{"formula": "BaScAu", "sg": "P4/nmm", "case": "(101) surface, 12.1 Å film", "xc": "r2SCAN+SOC", "work function [eV]": 3.03}